Crystal	Symmetry	Case	Functional	Remark	Distance between the Li-F neighbours that the load stretches most (at 10% tensile strain) [Å]	Distance between the Li-F neighbours that the load stretches most (at 12.5% tensile strain) [Å]	Distance between the Li-F neighbours that the load stretches most (at 15% tensile strain) [Å]	Distance between the Li-F neighbours that the load stretches most (at 17.5% tensile strain) [Å]	Distance between the Li-F neighbours that the load stretches most (at 20% tensile strain) [Å]	Distance between the Li-F neighbours that the load stretches most (at 22.5% tensile strain) [Å]
LiF (lithium fluoride)	Fm-3m, No. 225	under [100] uniaxial tensile stress	r2SCAN	past the first instability in r2SCAN	2.194	2.244	2.294	2.344	2.394	2.444